Ho2PdO4 (Cmce) by r²SCAN => average volume per atom 12.9 Å^3/atom
Ca3MoO6 (P21/c, monoclinic) by HSEsol => computed energy gap 3.91 eV